DFT results

the study of doping limits (r2SCAN, against HSE06's band edges) predicts that Mg6Ca3Si5 [P63/m] has a Fermi-level limit for hole doping, measured upward from the top of the valence band of -0.26 eV and an n-type doping limit below the conduction band minimum of -0.50 eV. the study of doping limits (r2SCAN, against HSE06's band edges) gives In2Sr2Ba3Se6 [R-3m] a Fermi-level limit for hole doping, measured upward from the top of the valence band of 0.08 eV and an n-type doping limit below the conduction band minimum of 0.45 eV.